{"compound": "InScPb2Br8", "space_group": "P2/m", "method": "HSE", "computed direct gap Eg^dir [eV]": 2.31, "computed Eg (with SOC) [eV]": 1.87, "computed spin-orbit-corrected direct band-gap energy [eV]": 2.08}
{"compound": "Cu5Pt6Mn", "space_group": "P2/m", "method": "r²SCAN", "magnetization M [μB/atom]": 0.00}